Calculated properties

1. Ca3Al3N5 (P-1), (10-1) surface: r2SCAN+rVV10 (remark: about 0.5 eV more on a face of like energy) semi-local DFT electron affinity (EA) 0.06 eV, ionization energy (IE) calculated with a semilocal XC functional 3.23 eV
2. BaSm2Te4 (Pnma), (100) surface: r2SCAN+rVV10 (remark: 4f levels left out) semi-local DFT electron affinity (EA) 3.30 eV, ionization energy (IE) calculated with a semilocal XC functional 4.32 eV
3. monoclinic SmNbO4(010) surface: r2SCAN+rVV10 (remark: 4f levels left out) semi-local DFT electron affinity (EA) 3.35 eV, ionization energy (IE) calculated with a semilocal XC functional 7.49 eV
4. NaInTe2(100) surface (I4/mcm, No. 140): r2SCAN+rVV10 semi-local DFT electron affinity (EA) 4.60 eV, ionization energy (IE) calculated with a semilocal XC functional 5.49 eV
5. Li2ZnSiS4(010) surface (Pc, No. 7): r2SCAN+rVV10 semi-local DFT electron affinity (EA) 2.63 eV, ionization energy (IE) calculated with a semilocal XC functional 6.57 eV
6. Dy2O2S(01-11) surface (P-3m1, No. 164): r2SCAN+rVV10 (remark: 4f levels left out) semi-local DFT electron affinity (EA) 2.36 eV, ionization energy (IE) calculated with a semilocal XC functional 5.69 eV
7. GaGeTe(0001) surface (P-3m1, No. 164): r2SCAN+rVV10 semi-local DFT electron affinity (EA) 3.84 eV, ionization energy (IE) calculated with a semilocal XC functional 4.68 eV
8. hexagonal perovskite Ba5Nb4O15(0001) surface: r2SCAN+rVV10 semi-local DFT electron affinity (EA) 2.04 eV, ionization energy (IE) calculated with a semilocal XC functional 5.24 eV